Calculated properties

PBEsol predicts that an Al_As^{0} center (site 5 of 7) in AlAs7Ga3In3 (space group P1, #1) (28-atom cell, chemical potentials of the pure elements) has an E_form of 2.31 eV.